DFT results

V2FeO6, two-dimensional (2D) nanosheet | vdW-DF-cx | magnetic moment 0.5 μB/atom
Mn4Fe8Ge3Si [R-3m, #166] | PBE | magnetic moment 0.0 μB/atom
magnetite (Fe3O4) | AM05 | magnetic moment 0.6 μB/atom [expt.: saturation moment per atom = 0.571 μB (0 K)]
Sn11VO24 [Pmm2, #25] | HSE06 | magnetic moment 0.0 μB/atom